Compound; System; Method; Remark; Orders of magnitude in uptake-rate ratio, oxidized TiN over Si3N4, at 250 °C; Orders of magnitude in uptake-rate ratio, oxidized TiN over Si3N4, at 350 °C
TiN(111), with a full layer of O in the places of the next N, and H on one O in three versus amorphous Si3N4 with 4.3 NH2 and 4.3 NH per nm²; initial uptake of bis(acetylacetonato)dioxomolybdenum with no inhibitor, precursor at 10 Pa; transition-state theory on r2SCAN+rVV10 (no better than guessing on published processes); "this method missed its lab check on sticking probabilities; first steps on ideal surfaces, not a film's selectivity; one patch of a glass that a learned potential made; the slab has a lower form; this approach missed its lab check on selectivity; uptake on Si3N4 may be too low; uptake on oxidised TiN may be too low"; -4.8; -4.2